## NiAs-type AlP (P63/mmc)
DFT-r2SCAN results
electronic DOS in a window of about ±0.4 eV centered on the Fermi energy: 0.140 states/eV per atom

## Y-Ir-Ni-Ga compound Y2IrNi3Ga4 (P-4m2), neutral gallium-on-yttrium antisite defect, supercell of 30 atoms
DFT-PBEsol results
electronic DOS in a window of about ±0.4 eV centered on the Fermi energy: 0.527 states/eV per atom

## Hf-V-Rh compound Hf2VRh5 (Pbam), titanium atom occupying a hafnium lattice site, 1 of 8 replaced
DFT-HSE06 results
electronic DOS in a window of about ±0.4 eV centered on the Fermi energy: 0.436 states/eV per atom

## lanthanum silver copper germanide La2AgCu4Ge3 (P-4m2), neutral germanium vacancy (5-fold site), supercell of 30 atoms
r2SCAN+SOC results
electronic DOS in a window of about ±0.4 eV centered on the Fermi energy: 0.394 states/eV per atom

## Mg-Al compound Mg5Al9 (R-3m)
HISS results
electronic DOS in a window of about ±0.4 eV centered on the Fermi energy: 0.350 states/eV per atom

## Co-Ga-Ni compound Co16Ga15Ni (Fm-3m)
rev-vdW-DF2 results
electronic DOS in a window of about ±0.4 eV centered on the Fermi energy: 0.663 states/eV per atom

## V-Mo-Sn compound V3Mo3Sn2 (R32)
DFT-HSE06 results
electronic DOS in a window of about ±0.4 eV centered on the Fermi energy: 0.393 states/eV per atom

## zirconium germanide Zr5Ge3 (P63/mcm), chromium atom occupying a germanium lattice site, 8.33% Cr-doped
DFT-r2SCAN results
electronic DOS in a window of about ±0.4 eV centered on the Fermi energy: 0.599 states/eV per atom

## SrZrPI (R3m), calcium atom occupying a strontium lattice site, 1 of 7 replaced
DFT-PBEsol results
remark: doubtful: the average over energy may be far from the value at the Fermi level itself, and can even change the other way
electronic DOS in a window of about ±0.4 eV centered on the Fermi energy: 0.578 states/eV per atom

## hafnium tantalum carbide HfTa5C5 (C2/m), neutral boron interstitial, supercell of 33 atoms
DFT-HSE06 results
electronic DOS in a window of about ±0.4 eV centered on the Fermi energy: 0.245 states/eV per atom

## zirconium silver sulfide Zr2AgS4 (I41/amd)
revTPSS results
electronic DOS in a window of about ±0.4 eV centered on the Fermi energy: 0.399 states/eV per atom

## Fe-Co-Ni compound Fe4CoNi15 (P4/mmm), manganese atom occupying an iron lattice site (site 2 of 2), 25% Mn-doped
r2SCAN+rVV10 results
electronic DOS in a window of about ±0.4 eV centered on the Fermi energy: 0.662 states/eV per atom
degree of spin polarisation around E_F: -58.12 %
total spin magnetic moment of the cell: 25.62 μB
highest spin magnetic moment among all atomic sites: 3.628 μB

## zirconium vanadium telluride Zr3VTe8 (R-3m)
LDA (VWN) results
electronic DOS in a window of about ±0.4 eV centered on the Fermi energy: 0.529 states/eV per atom
degree of spin polarisation around E_F: 38.20 %
highest spin magnetic moment among all atomic sites: 1.492 μB

## Co4Cu (P-6m2), Au substituting for Cu, 25% Au
DFT-r2SCAN results
electronic DOS in a window of about ±0.4 eV centered on the Fermi energy: 0.794 states/eV per atom
degree of spin polarisation around E_F: -66.24 %
total spin magnetic moment of the cell: 28.13 μB
highest spin magnetic moment among all atomic sites: 1.903 μB

## V-Al compound V4Al5 (I4/mmm), tungsten atom occupying a vanadium lattice site, 1 of 12 replaced
DFT-r2SCAN results
electronic DOS in a window of about ±0.4 eV centered on the Fermi energy: 0.662 states/eV per atom

## 4Ha-tantalum(IV) selenide, lanthanum atom occupying a tantalum lattice site (site 2 of 3), 1 of 16 replaced
mBEEF results
remark: doubtful: the cells may differ in a second way, such as a distortion that only some of them made, so their differences needn't come from the stated change
electronic DOS in a window of about ±0.4 eV centered on the Fermi energy: 0.545 states/eV per atom